Simulation summary

G-phase MnAl$_{12}$, +0.75% uniaxial strain along [111]; PBEsol; density of states within about 0.4 eV of the Fermi level: 0.300 states/eV per atom; energy relative to the unstrained cell: 0.496 meV/atom; uniaxial stress, positive in tension: 1.312 GPa
trigonal Sn$_{2}$MoSe$_{2}$Te$_{4}$ (P3m1, #156); PBEsol+DMFT; largest lasting moment of a d shell in the paramagnet: 0.000 μB; largest instantaneous moment of a d shell: 1.761 μB; mass enhancement of the quasiparticles: 1.002
orthorhombic Ca-Pd-Au compound CaPdAu (Imma, #74); HSE06; density of states within about 0.2 eV of the Fermi level: 0.238 states/eV per atom
cubic calcium aluminum tin oxide Ca$_{6}$AlSnO$_{2}$ (Fm$\bar{3}$m, #225); r2SCAN; calculated band gap: 0.00 eV
orthorhombic Cu$_{2}$HgSnSeTe$_{3}$ (Ama2, #40); HSE06; calculated band gap: 0.26 eV
tetragonal Co-Ni-Ga compound CoNi$_{6}$Ga (P4/mmm, #123); PBEsol; net moment: 0.55 μB per atom
V5AuC2 (Immm); BEEF-vdW; volume: 11.9 Å³ per atom
orthorhombic Mo-Ni-Pt compound Mo$_{2}$NiPt (Pmm2, #25), at 2 GPa; r2SCAN; density of states within about 0.2 eV of the Fermi level: 0.761 states/eV per atom; mean Fermi velocity: 3.489 10⁵ m/s
trigonal lead tin zinc telluride PbSnZn$_{2}$Te$_{4}$ (P3m1, #156); r2SCAN; calculated band gap: 0.49 eV
tetragonal hafnium iron zinc germanide HfFe$_{4}$Zn$_{2}$Ge (P4/mmm, #123); r2SCAN; density: 9.273 g/cm³; mean distance to the nearest neighbour: 2.551 Å; lattice constant a: 4.354 Å; lattice constant c: 5.717 Å; mean distance from the Fe site to its 14 nearest neighbours: 2.779 Å
Mn4P3 (C2/m); PET-OMat-S (machine-learned potential); bulk modulus: 134 GPa
Ga4AlInN6 (Cmmm), -0.8% uniaxial strain along [001]; GFN1-xTB (tight binding) (remark: without LO-TO splitting); top optical phonon: 468 cm⁻¹